Formula & Space group & System & Theory & Remark & Result \\
\hline
zinc-blende aluminium phosphide & F-43m & Pd_Al & r2SCAN with HSE06 band edges & such peaks were too low in GaN & emission maximum assuming radiative hole capture by a center of charge -1 1.07 eV \\
SiH3 adsorbed on Si-terminated IrSi(011) (axes b < a < c) precovered with 8.9 Cl per nm² & - & 1.57 nm² cell & optB88-vdW//rev-vdW-DF2 & the same calculation in rev-vdW-DF2 missed its lab check on clean surfaces; an adsorbed state may be short-lived & ΔΔE_ads vs. clean surface (positive = weaker binding) 0.32 eV \\